Calculated properties

Q: What does HSE give for CaBAsO5 in P31?
A: The theoretical energy band gap is 5.72 eV.

Q: What does DD-r2SCANH with spin-orbit coupling give for LaBiO2Se in I4mm?
A: The theoretical energy band gap is 1.97 eV.

Task: estimate the HSE result for K2HgO2 in I4/mmm.
Answer: theoretical energy band gap 3.49 eV

Task: estimate the HSE06+D3 result for PbFCl-type PbIF.
Answer: theoretical energy band gap 2.48 eV

Q: What does r2SCAN+rVV10 give for Rb2Mo2O7 in Ama2?
A: The theoretical energy band gap is 3.79 eV.

Q: What does G0W0 with spin-orbit coupling give for LiSeH in No. 9?
A: The theoretical energy band gap is 5.27 eV.

Q: What does r2SCAN+rVV10 give for Lu2Ir2Al in No. 71?
A: The theoretical energy band gap is 0.00 eV.

Q: What does r²SCAN give for ScAlO3 in No. 148?
A: The theoretical energy band gap is 5.04 eV.